At the r²SCAN+D3(BJ)-ATM level, a neutral vacant O site (site 2 of 2) in ScAl₃O₆ (space group No. 146) (40-atom cell, from the pure elements) shows a defect formation energy of 7.27 eV. At the r2SCAN meta-GGA level, In₄NAs₂Sb (space group No. 25) shows an electronic DOS in a window of about ±0.4 eV centered on the Fermi energy of 0.123 states/eV per atom. At the r²SCAN+D3(BJ) level, a Ta substitutional on Nb in NbOI₂ (space group No. 5) (12.5% Ta) shows an a of 15.43 Å, a lattice constant b of 3.889 Å, a lattice constant c of 7.525 Å, a mean dopant-site bond length (CN = 2) of 1.942 Å and a volumetric strain based on volume per atom of -0.191 %. According to HSE06@PBE, the (112̄0) surface plane of ordered CdS₀.₅Se₀.₅ (space group No. 156) (6.4 Å film) has a valence band maximum below the vacuum level of 6.56 eV. According to MACE-MPA-0 (machine-learned potential), a neutral Li interstitial in wurtzite BN (under +1.5% of biaxial strain in the (0001) plane, 48-atom cell, B-rich) has a defect formation energy of 4.57 eV. At the PBEsol+D3(BJ) level, the (0001) surface plane of corundum-type In₂O₃ (14.6 Å film) (remark: doubtful: it includes the strain energy of another functional's geometry) shows a surface energy γ of 1.54 J m-2. At the DFT-LDA level, a nanosheet of GeSb₂Te₄ (space group No. 160) (1 layer) (remark: doubtful) shows a valence band maximum below the vacuum level of 4.82 eV. At the HSE06@PBE level, a sheet of ZrSSe (space group P3m1) (4 layers) (remark: doubtful) shows a valence band maximum below the vacuum level of 6.22 eV.